Computed values

At the r2SCAN+SOC level, monoclinic InB3N4 (space group Pm) shows a calculated minimum vertical band gap of 0.402 eV.